Calculated properties

With transition-state theory on r2SCAN+rVV10, we obtain for the reaction O-H* + Hf(NMe2)4 → O-Hf(NMe2)3* + HNMe2 (Hf(NMe2)4 = tetrakis(dimethylamido)hafnium) at a full inhibitor layer of butyltrihydroxysilane (bound by Si(nBu)(OH)3 + H* → SiC4H11O2* + H2O; 2.8 per nm²), less one molecule per cell, on a-SiO2 (4.1 OH/nm²) (surface cell area 1.45 nm², p = 10 Pa) (remark: not checked against measurements; one patch of a glass that a learned potential made; the slab has a lower form; with estimated vibrations) an Arrhenius activation energy of the gaseous product's desorption step, 250 °C of 0.67 eV, a log10 of the prefactor of desorption of the gaseous product in s⁻¹ at 250 °C of 16.8 and a log10[k_des(product) (s⁻¹)] at 250 °C of 10.4.